Calculated properties

rutile TiO2, (111) film at +0.5% biaxial strain, space group C2
functional: PBEsol
remark: not checked against measurements; its symmetry isn't settled
strain energy relative to the stress-free cell: 1.8 meV per formula unit
mean in-plane stress (positive if tensile): 1.8 GPa

perovskite-type LaAlO3, (001) film at +3% biaxial strain, space group Imma
functional: r²SCAN+rVV10
remark: not checked against measurements
strain energy relative to the stress-free cell: 101.1 meV per formula unit
mean in-plane stress (positive if tensile): 9.7 GPa

Al-doped rutile TiO2 with 2 Al replacing Ti and 1 O vacancy per 16 formula units, lowest arrangement found, (110) film strained 50% of the way to the lattice of MoO2, space group Cm
functional: r²SCAN+rVV10
remark: not checked against measurements; the rutile cell can't hold a distortion that may lower it; for one orientation of the dopants
strain energy relative to the stress-free cell: 46.9 meV per formula unit
mean in-plane stress (positive if tensile): 0.1 GPa
strain imposed on the film's plane through the basal lattice constant (positive if tensile): 3.06 %
strain imposed on the film's plane through lattice constant c (positive if tensile): -2.72 %

perovskite-type BaZrO3, (111) film at -2% biaxial strain, space group P-1
functional: LDA
remark: not checked against measurements
strain energy relative to the stress-free cell: 53.5 meV per formula unit
mean in-plane stress (positive if tensile): -6.2 GPa

Hf-substituted anatase TiO2 (1 Hf on Ti sites per 8 formula units), (101) film at -2% biaxial strain, space group Cm
functional: r²SCAN+rVV10
remark: not checked against measurements
strain energy relative to the stress-free cell: 24.1 meV per formula unit
mean in-plane stress (positive if tensile): -5.4 GPa